Calculated properties

Li3SbS3Te (space group R3m) / DFT (r2SCAN) / theoretical E_gap: 2.02 eV
ScAg2Ge (space group P4/mmm) / DFT (r2SCAN) / electronic density of states near the Fermi level (within about 0.2 eV): 0.532 states/eV per atom / Drude ħω_p (rms average over x, y and z): 5.441 eV / bare in-plane plasma frequency ω_p,ab: 5.149 eV / bare c-axis plasma frequency ω_p,c: 5.982 eV / product of resistivity and electron mean free path, averaged over directions: 10.99 10⁻¹⁶ Ω m² / in-plane ρλ product: 12.97 10⁻¹⁶ Ω m²
ordered Mg0.75Cd0.25Te0.75S0.25 (space group R3m) / DFT (LDA) / E_f: -0.82 eV per atom
Al4CuIr (space group R-3m) / DFT (r2SCAN) / basal-plane resistivity due to electron-phonon scattering at 300 K: 8.238 μΩ cm / c-axis ρ_e-ph at 300 K: 11.78 μΩ cm / total EPC strength λ: 0.356 / electron mean free path λ (300 K): 13.12 nm
SnAuNi (space group I4/mmm) / DFT (r2SCAN) / crystal density: 12.00 g/cm³ / average nearest-neighbor distance ⟨d_NN⟩: 2.678 Å / lattice parameter a: 4.062 Å / c-axis length: 12.55 Å / mean Ni-site bond distance (CN = 12): 2.749 Å
TiVHf2N4 (space group Pmm2) / mBEEF (remark: doubtful: it includes the strain energy of another functional's geometry) / E_f: -1.69 eV per atom
SnInNaF6 (space group P312), biaxial ε_∥ = +0.5%, (0001) plane / DFT (PBEsol) (remark: without LO-TO splitting) / highest phonon wavenumber at q = 0 (without LO–TO splitting): 518 cm^-1
ordered Ga0.5Al0.5N (space group R3m), biaxial ε_∥ = +3.6%, (0001) plane / DFT (PBEsol) / lattice parameter a: 3.253 Å / c-axis length: 30.33 Å / crystal density: 4.472 g/cm³ / average nearest-neighbor distance ⟨d_NN⟩: 1.928 Å / distance from gallium to the closest atom in its first coordination shell: 1.953 Å / maximum first-shell bond length around gallium: 1.980 Å
B20 manganese monosilicide, biaxial ε_∥ = +2.25%, (001) plane / PET-OMat-S (machine-learned potential) / minimum optical phonon frequency ω_min at the Γ point (imaginary modes negative): 186.3 cm^-1
MoWO4Cl4 (space group Pm) / r2SCAN+rVV10 / highest Γ-point phonon frequency of the simulation cell: 993.8 cm^-1 / ΔE_mix vs. Pmc21 WO2Cl2 and Pmc21 MoO2Cl2: 2.376 meV/atom
CuPdSr2 (space group R3m), -3% (11-20) biaxial strain, out-of-plane dimension fixed / DFT (PBEsol) / theoretical E_gap: 0.00 eV
ordered CGe0.5Si4.5 (space group P3m1) / DFT (PBEsol) / electronic density of states near the Fermi level (within about 0.4 eV): 0.138 states/eV per atom / Hill shear modulus: 60.79 GPa / Young's modulus (Voigt–Reuss–Hill average): 152.3 GPa / elastic stiffness c11: 168.7 GPa / elastic stiffness c12: 62.37 GPa / elastic stiffness c13: 50.85 GPa